First-principles data

Mg5In2Sn in Immm / DFT (r2SCAN) / n(In 5s) per atom summed over filled states: 1.5 / mean energy of the filled indium 5s states measured from the Fermi level: -5.46 eV / n(In 5p) per atom summed over filled states: 3.0 / mean energy of the filled indium 5p states measured from the Fermi level: -2.93 eV / n(Sn 5s) per atom summed over filled states: 1.7 / mean energy of the filled tin 5s states measured from the Fermi level: -7.28 eV
tetragonal In₅CoHf in P4/mmm / DFT (r2SCAN) / shortest Co–In bond length: 2.66 Å / first-neighbor distance r(In–In): 2.89 Å / shortest Hf–In bond length: 3.12 Å
rhombohedral NiMn₂Ti₃P₆O₂₄ in R3 / r2SCAN+U / electron effective mass m_e* along the c direction: 22 m0
orthorhombic WNa₂O₂F₄ in Pbcn / DFT (r2SCAN) / ∂E_g/∂p: 11.7 meV/GPa / calculated band-gap deformation potential dE_g/d ln V: -0.48 eV / calculated derivative of the smallest direct gap with respect to ln V: -0.65 eV / bulk modulus: 40.7 GPa
monoclinic CrCuRbCl₆ in C2 / r2SCAN+U+rVV10 shifted to the HSE06 gap / long-wavelength refractive index: 1.77 / optical permittivity ε_opt: 3.12 / refractive index at 589 nm: 1.81 / Δn(λ → ∞): 0.117 / refractive-index anisotropy at 589 nm: 0.148 / V_d: 19
orthorhombic Pt₃PdFe₂ in Fddd / DFT (r2SCAN) / ΔE_f: -0.25 eV atom⁻¹
Pm6IrO12 in R-3 / hybrid DFT (HSE06) (remark: 4f levels left out) / calculated band gap: 2.14 eV
monoclinic C₆H₁₆GaNO in P2₁ / r2SCAN+rVV10 / shortest N–H bond length: 1.04 Å / shortest H–C bond length: 1.09 Å / shortest C–O bond length: 1.41 Å / shortest Ga–O bond length: 1.88 Å
orthorhombic TlNbK₆As₄ in Pnma / r2SCAN+rVV10 / mean Bader basin volume V_Bader of K: 22.7 Å3 / mean Bader basin volume V_Bader of Nb: 17.4 Å3 / mean Bader basin volume V_Bader of Tl: 39.5 Å3 / mean Bader basin volume V_Bader of As: 43.9 Å3
tetragonal Ni₄Ca₇Si₁₃ in P4/m / DFT (r2SCAN) / absorption cross section per unit volume of a small sphere in water from 400 to 700 nm: 14 μm²/μm³ / absorption cross section per unit volume of a small sphere in water from 700 to 1350 nm: 5.2 μm²/μm³
orthorhombic Pd₂SrSi in Cmcm / DFT (r2SCAN) / DOS at the Fermi level: 0.38 per eV per atom
hexagonal Zn₆Au₄Ba in P6̄m2 / DFT (r2SCAN) / hyperbolic bandwidth: 0.00 eV / mean imaginary dielectric constant ε₂ due to interband transitions at wavelengths of 800 to 2500 nm: 51
tetragonal GaPt₄Ca₂Si₃ in P4̄m2 / DFT (r2SCAN) / L* value: 82 / a* value: -2 / yellowness (b*): 10 / chroma C*: 10
Mn(PO4)F in P-1 / r2SCAN+U / magnetisation μ_0M: 0.45 T
tetragonal InAuZr₂ in I4/mmm / DFT (r2SCAN) / ΔE_f: -0.47 eV atom⁻¹
orthorhombic GaNiBO₄ in Cmcm / r2SCAN+U / modulus of rigidity: 92.0 GPa / modulus of elasticity: 240 GPa / Poisson ratio: 0.30 / crystallographic density D_x: 5.40 g/cm³ / bulk modulus: 196 GPa / A_U: 0.78